Within r2SCAN+rVV10, orthorhombic BaGdCuTeSe2 in #63 is found to have a distance to the next valence band of its spin of 0.08 eV.